Calculated properties

W3B2 in Cmmm, orthorhombic, spin-orbit: if heavy by Eliashberg theory (on r²SCAN's linear response, with PBEsol's spin-orbit correction) -> clean-limit coherence length (r2SCAN, with any SOC correction) 138 nm, r2SCAN Fermi-surface spread of the superconducting gap Δk, including any spin-orbit correction 20 %, product λ⟨ω²⟩ of EPC constant and mean square phonon frequency in r2SCAN, with any SOC correction 572 meV²
Th4CN3 in I4/mmm, tetragonal by Eliashberg theory (on r²SCAN's linear response, with PBEsol's spin-orbit correction) -> clean-limit coherence length (r2SCAN, with any SOC correction) 52 nm, product λ⟨ω²⟩ of EPC constant and mean square phonon frequency in r2SCAN, with any SOC correction 727 meV², α²F-weighted log-average phonon energy from r2SCAN, including any correction for SOC 24.3 meV
Y4BiTe3 in Pm-3m by Eliashberg theory (on r²SCAN's linear response, with PBEsol's spin-orbit correction) -> clean-limit coherence length (r2SCAN, with any SOC correction) 316 nm, product λ⟨ω²⟩ of EPC constant and mean square phonon frequency in r2SCAN, with any SOC correction 75 meV², α²F-weighted log-average phonon energy from r2SCAN, including any correction for SOC 9.1 meV
YHf2N3 in P-3m1, trigonal by Eliashberg theory (on r²SCAN's linear response, with PBEsol's spin-orbit correction) -> clean-limit coherence length (r2SCAN, with any SOC correction) 172 nm, product λ⟨ω²⟩ of EPC constant and mean square phonon frequency in r2SCAN, with any SOC correction 978 meV², logarithmic average phonon frequency ω_log 29.0 meV